Calculated properties

Crystal & Functional & Remark & Result \\
\hline
HfSiS (001)/rubidium chloride (100) interface, coincidence cell 2 & r2SCAN+rVV10 & this method failed a lab check: work of separation & work of interfacial separation 0.217 J m⁻² \\
thallium fluoride (001)/MgMoN$_{2}$ (10$\bar{1}$0) interface & r2SCAN+rVV10 & - & work of interfacial separation 1.02 J m⁻²; minimum distance across the interface d$_{min}$ 1.97 Å; potential step due to the interface dipole -0.457 eV \\